Within PBEsol on HSE06+D3(BJ) geometries, interstitial H (charge +1; 1.7 Å into the amorphous HfO2 from the interface; nearest its centre are H at 0.0 Å, O at 1.0 Å and O at 2.0 Å) in a stack of a-HfO2 on monolayer WSe2 (remark: atoms' shifts narrowly missed their lab check; one small model of the interface; includes a wider rearrangement of the stack) is found to have a defect-induced O 1s BE shift in the initial-state approximation (one atom, 2.8 Å from the defect center) of 0.22 eV, a defect-induced O 1s BE shift in the initial-state approximation (one atom, 3.2 Å from the defect center) of 0.17 eV, an initial-state ΔBE(O 1s) due to the defect (single atom, lower ΔBE of 2 site types 3.3 Å from defect center) of 0.17 eV, a defect-induced O 1s BE shift without final-state effects (one atom 3.3 Å from the defect center, higher signed value of the 2 site types there) of 0.33 eV, a defect-induced O 1s BE shift in the initial-state approximation (one atom, 3.4 Å from the defect center) of 0.14 eV and an initial-state ΔBE(O 1s) due to the defect (single atom, lower ΔBE of 2 site types 3.6 Å from defect center) of 0.12 eV.

the gas-phase silylation Mo(CH2CHCH2)Cp(CO)2 + Si2Cl6 → Mo(SiCl3)Cp(CO)2 + SiCl3CH2CHCH2 was studied in transition-state theory with Eckart tunneling on r²SCAN-D4//ωB97X-D3(BJ) (remark: not checked against measurements), where its log10(k_∞/cm³ molecule⁻¹ s⁻¹) at 100 °C equals -43.2, its log10(k_∞/cm³ molecule⁻¹ s⁻¹) at 200 °C equals -37.5, its log10(k_∞/cm³ molecule⁻¹ s⁻¹) at 300 °C equals -33.8 and its log10(k_∞/cm³ molecule⁻¹ s⁻¹) at 400 °C equals -31.2.

Within ωB97M-V/C-PCM//B3LYP-D4, water-induced In–N bond scission in aqueous InCl2(H2O)-NHIn(OH)2(H2O) (a molecular model of InN) (microsolvated by 3 additional waters, hydrolysis in pure water) (remark: this method missed its lab check; the change with temperature is unreliable; the metal has fewer neighbors than in many solids, so may react far more easily than its film; the metal may hold too few waters; ωB97M-V's barriers on metals are below measured ones; forms with a further bridge, which can be much lower, were left out) is found to have a log10 of the Eyring rate constant per bond (s⁻¹) in pure water at 80 °C of 4.5 and a log10 of the Eyring rate constant per bond (s⁻¹) in pure water at 160 °C of 6.3.

An ordered monolayer of the phosphonic acid C11H25O3P (R-PO(OH)2 → RPO3H* + H*, R = undecyl, H* on a surface anion) on bare AlN(10-10) was studied in optB88-vdW on rev-vdW-DF2 geometries (remark: this kind of calculation missed its lab check; at one density or more, protons moved, so the layer isn't quite the equation's product; at one density or more, the molecules pull a cation off the surface, and may etch it), where its grafting density σ with minimum energy per molecule (σ = 2.59, 3.24 or 4.32) equals 3.24 molecules/nm².

the first intermediate in the aqueous cleavage of the Sn-O bond of SnF3-OSi(OH)3 (a cluster model of a silicate of Sn) by HCl (3 further explicit waters, etchant at 1 mol/L, its parts already together, a path on which the metal first binds the new group; at this point: with the bond whole and a new group other than water on the metal) was studied in ωB97M-V/SMD//B3LYP-D4, where its Wiberg bond index of the Sn–O bond to the leaving group equals 0.53, its partial charge on the central Sn from IAO population analysis equals 1.95 e, its IAO charge on the leaving O equals -1.05 e and its Sn–Cl Wiberg index for the newly created bond equals 0.70.

A Zn atom (bonded to 4 O; 3.45 Å from the defect) at an O vacancy (charge 0; the missing O was bonded to 2 Ga and 1 Zn; nearest metals Ga at 1.6 Å, Ga at 1.7 Å, Zn at 2.7 Å, Ga at 3.4 Å and Zn at 3.5 Å) in a-In–Ga–Zn–O with cation ratio In:Ga:Zn = 2:3:1 was studied in HSE06 on r²SCAN geometries (remark: such values missed their lab check; a learned potential made the glass; the sign means little, as η is near 1), where its ⁶⁷Zn NMR quadrupolar coupling parameter C_Q equals 13.0 MHz.

Within rev-vdW-DF2//r²SCAN+rVV10, the reaction Mn(OCH3)* + Cl* → Mn vacancy + MnCl(OCH3)(g) at a top Mn atom (originally bonded to 5 Cl) on MnCl2(10-14) (surface unit cell of 1.58 nm²) (remark: not checked against measurements) is found to have a ΔE_des of the etch product of 2.59 eV.

Within RPBE//rev-vdW-DF2, Ni(iPr-amd) adsorbed on Al-terminated Ni2Al3(10-11) (iPr-amd: N,N'-diisopropylacetamidinate) (remark: the same calculation in rev-vdW-DF2 missed its lab check) is found to have a reaction energy to form it from solid nickel and gaseous CH4, NH3 and H2 of 7.38 eV.

the gas-phase dissociation SbMe2(NHtBu)⁺ → SbMe2 + NHtBu⁺ (rearranged) was studied in ωB97M-V//ωB97X-D3(BJ) (remark: not checked against measurements), where its 0 K dissociation energy equals 0.03 eV.

Within HISS, W on Hf's site next to interstitial H in HfZrO4 [Pc] (net spin 2 μB at charge -1 and 1 μB at charge -2, in a metastable form at charge -2) (remark: such values missed their lab check) is found to have a vertical optical transition energy for electron ionization at q = -2 of 2.29 eV.

the gas-phase dissociation GaMe2(dmae)⁺ → GaMe2 + dmae⁺ (rearranged) (dmae: 2-dimethylaminoethoxo) was studied in ωB97M-V//ωB97X-D3(BJ) (remark: not checked against measurements), where its 0 K dissociation energy equals 1.42 eV.

monoclinic (P21/c) Hf0.5Zr0.5O2 with Al on 3.12% of the cation sites, Gd on 3.12% of the cation sites and compensating vacancies on 1.56% of the O sites (stress-free, one quasi-random Hf15Zr15AlGdO63 cell) was studied in r²SCAN+rVV10, where its average AIM (Bader) charge of Al equals 2.59 e, its average AIM (Bader) charge of Hf equals 2.72 e, its average AIM (Bader) charge of Zr equals 2.68 e, its average AIM (Bader) charge of Gd equals 2.20 e and its average AIM (Bader) charge of O equals -1.36 e.

Within DFT (r2SCAN), an O atom (neighbours Ga at 1.82 Å (which has 4 O), In at 2.11 Å (6 O), In at 2.30 Å (5 O); 3.31 Å from the defect) at an O vacancy holding one H (charge +1; as H on metal; the missing O was bonded to 4 In; nearest metals In at 2.0 Å, In at 2.0 Å, In at 2.3 Å, In at 3.6 Å and In at 3.6 Å) in a-In–Ga–Zn–O with cation ratio In:Ga:Zn = 5:1:3 (remark: not checked against measurements; a learned potential made the glass; without the cell's charged background, about 0.2 eV higher per unit of positive charge; with the core hole its sign may differ) is found to have an O 1s XPS binding energy shift (initial-state approximation) referenced to the mean of all O sites in the defect-free film of -0.48 eV and a ΔE_B(O 1s, initial state) with respect to the same site in the defect-free cell of -0.65 eV.

A substitutional mercury impurity at the silicon site (Hg(Si)) in quartz (SiO2) [P3_221, #154] (charge +1, spin 3/2, about C1 symmetry, nucleus: Si with 4 O at 1.59 to 1.69 Å, 3.96 Å from the atom with the most spin) was studied in r²SCAN on HSE06 geometries (remark: a lower, rearranged state exists; the ground state is unsure), where its spin density integrated over the atom's Voronoi cell equals -0.011 electrons.

a threefold-coordinated Ga atom with one dangling bond and three N neighbours, near the interface between SiO2 and the polar faces of Al0.25Ga0.75N (0.6 Å into the Al0.25Ga0.75N from interface 1, the metal face, (0001), of Al0.25Ga0.75N against SiO2, total charge 0, reaction: among the atoms of Ga• + HF, a step that breaks F-H and forms Al-F and O-H) was studied in LC-ωPBE (remark: one path at one site in one model; an end point may not be fully relaxed; the path dips below its end; not checked against measurements), where its energy of the final state with respect to the neutral dangling bond plus free HF equals -1.61 eV.

Within r²SCAN ΔSCF on r²SCAN+rVV10 geometries, a P atom (bonded to 3 H, and to Cu of the surface) of intact adsorbed PH3 on adsorbate-free Cu(100) (surface concentration Γ = 0.99 nm⁻²) (remark: not checked against measurements) is found to have a XPS chemical shift of P 2p3/2 vs. P bonded to 3 H in PH3(g) (adsorbate-free surface work function added) of -1.35 eV, a P 2p3/2 binding-energy shift excluding final-state relaxation, with the pre-adsorption surface work function added (reference: P bonded to 3 H in gas-phase PH3) of 1.79 eV and a final-state (FS) term of the P 2p3/2 CLS (ref. P bound to 3 H in PH3 gas, adsorbate-free surface WF added) of -3.14 eV.